First-principles data

MgFeCl6 [R-3] (spins ferromagnetic) was studied in HSE, where its magnetic moment per atom equals 0.25 μB/atom. rhombohedral manganese tribromide [R-3, #148] (moments aligned ferromagnetically) was studied in DFT-LDA, where its magnetic moment per atom equals 1.00 μB/atom.